Computed values

amorphous In-Ga-Zn oxide (In:Ga:Zn = 1:1:4), Zn atom (bonded to 4 O; 3.87 Å from the defect) (the lower in coupling of 2 such) at an O vacancy holding two H (charge 0; as two H on metals; the missing O was bonded to 1 Ga and 2 Zn; nearest metals Zn at 1.8 Å, Zn at 1.9 Å, Ga at 2.4 Å, Zn at 3.3 Å and Ga at 3.3 Å); LAK on r2SCAN geometries (remark: such values missed their lab check; a learned potential made the glass; the sign means little, as η is near 1); ⁶⁷Zn quadrupole coupling C_Q (eQV_zz/h): -21.9 MHz
a-InZnO (In:Zn = 1:2), Zn atom (bonded to 3 O; to 4 O without the defect; 2.44 Å from the defect) at an O vacancy (charge 0; the missing O was bonded to 1 In and 3 Zn; nearest metals In at 1.3 Å, Zn at 1.7 Å, Zn at 2.4 Å, Zn at 2.6 Å and Zn at 3.5 Å); r²SCAN (remark: such values missed their lab check; a learned potential made the glass); ⁶⁷Zn quadrupole coupling C_Q (eQV_zz/h): 32.6 MHz; asymmetry parameter of the nuclear quadrupole interaction: 0.07
amorphous InGaZnO4 of low density (5.53 g/cm³), Zn atom (bonded to 4 O; 3.15 Å from the defect) at an O vacancy holding two H (charge +2; as one H on metal and a hydroxyl; the missing O was bonded to 2 In and 2 Zn; nearest metals In at 1.9 Å, In at 2.1 Å, Zn at 2.4 Å, Zn at 3.1 Å and Ga at 3.6 Å); HSE06 on r2SCAN geometries (remark: such values missed their lab check; a learned potential made the glass; the sign means little, as η is near 1); ⁶⁷Zn quadrupole coupling C_Q (eQV_zz/h): 21.9 MHz
amorphous In-Ga-Zn oxide (In:Ga:Zn = 4:2:3), Zn atom (bonded to 4 O; 2.61 Å from the defect) at interstitial H (charge -1; as a hydroxyl; nearest metals Ga at 2.4 Å, Zn at 2.6 Å, Zn at 2.8 Å, In at 2.9 Å and Ga at 3.0 Å); LAK on r2SCAN geometries (remark: such values missed their lab check; a learned potential made the glass; metals trap two of the electrons, and in HSE06 such forms are almost never as stable as charge +1); ⁶⁷Zn quadrupole coupling C_Q (eQV_zz/h): 18.6 MHz
a-InZnO (In:Zn = 5:1), Zn atom (bonded to 5 O at 2.03 to 2.16 Å), defect-free, quenched sample 2; r2SCAN with semicore states (remark: such values missed their lab check; a learned potential made the glass); ⁶⁷Zn quadrupole coupling C_Q (eQV_zz/h): 23.7 MHz
a-InZnO (In:Zn = 1:3), Zn atom (bonded to 4 O at 1.93 to 2.10 Å), defect-free, quenched sample 4; r2SCAN with semicore states (remark: such values missed their lab check; a learned potential made the glass); ⁶⁷Zn quadrupole coupling C_Q (eQV_zz/h): -21.9 MHz
amorphous In-Ga-Zn oxide (In:Ga:Zn = 1:1:2), Zn atom (bonded to 4 O; 3.69 Å from the defect) at an O vacancy (charge 0; the missing O was bonded to 3 In and 1 Zn; nearest metals In at 1.8 Å, Zn at 1.8 Å, In at 2.2 Å, In at 2.9 Å and Zn at 3.7 Å); r²SCAN (remark: such values missed their lab check; a learned potential made the glass); ⁶⁷Zn quadrupole coupling C_Q (eQV_zz/h): -36.3 MHz; asymmetry parameter of the nuclear quadrupole interaction: 0.56
amorphous InGaZnO_x (In/Ga/Zn molar ratio 1/3/6), Zn atom (bonded to 4 O; 3.38 Å from the defect) at interstitial H (charge -1; as a hydroxyl; nearest metals Zn at 2.5 Å, Zn at 2.6 Å, Zn at 2.7 Å, Ga at 2.8 Å and Ga at 2.8 Å); HSE06 on r2SCAN geometries (remark: such values missed their lab check; a learned potential made the glass; metals trap two of the electrons, and in HSE06 such forms are almost never as stable as charge +1); ⁶⁷Zn quadrupole coupling C_Q (eQV_zz/h): -27.1 MHz
amorphous In-Zn oxide (In:Zn = 1:5), Zn atom (bonded to 4 O; to 5 O without the defect; 2.41 Å from the defect) at interstitial H (charge +1; as a hydroxyl; nearest metals Zn at 2.4 Å, Zn at 2.5 Å, Zn at 2.6 Å, Zn at 2.6 Å and Zn at 2.7 Å); LAK on r2SCAN geometries (remark: such values missed their lab check; a learned potential made the glass; includes a lasting rearrangement of the glass); ⁶⁷Zn quadrupole coupling C_Q (eQV_zz/h): 19.0 MHz
amorphous In-Ga-Zn oxide (In:Ga:Zn = 1:3:2), Zn atom (bonded to 4 O; to 5 O without the defect; 2.65 Å from the defect) at interstitial H (charge +1; as a hydroxyl; nearest metals Zn at 2.4 Å, Zn at 2.5 Å, Ga at 2.6 Å, Zn at 2.7 Å and In at 2.7 Å); LAK on r2SCAN geometries (remark: such values missed their lab check; a learned potential made the glass; the sign means little, as η is near 1); ⁶⁷Zn quadrupole coupling C_Q (eQV_zz/h): 22.3 MHz
amorphous InGaZnO_x (In/Ga/Zn molar ratio 10/1/1), Zn atom (bonded to 4 O; 3.92 Å from the defect) at interstitial H (charge -1; as H on metal; nearest metals In at 1.8 Å, In at 2.1 Å, Ga at 2.9 Å, In at 3.6 Å and In at 3.7 Å); LAK on r2SCAN geometries (remark: such values missed their lab check; a learned potential made the glass; usually not the lowest form at this charge); ⁶⁷Zn quadrupole coupling C_Q (eQV_zz/h): -18.6 MHz
amorphous InGaZnO_x (In/Ga/Zn molar ratio 5/1/6), Zn atom (bonded to 4 O; to 5 O without the defect; 2.61 Å from the defect) at an O vacancy (charge 0; the missing O was bonded to 2 In and 2 Zn; nearest metals In at 1.4 Å, Zn at 2.2 Å, Zn at 2.6 Å, Zn at 2.6 Å and In at 2.7 Å); LAK on r2SCAN geometries (remark: such values missed their lab check; a learned potential made the glass); ⁶⁷Zn quadrupole coupling C_Q (eQV_zz/h): 36.3 MHz